Simulation summary

compound; symmetry; method; result; experimental value
zinc-blende GaP; No. 216; revPBE; static dielectric constant ε0 12.9; static permittivity = 11.1 (cubic)
C15 ZrFe2; -; BLYP; bulk modulus K 139 GPa; bulk modulus = 148.2 GPa (C15, 0.9% porosity, ultrasonic velocities)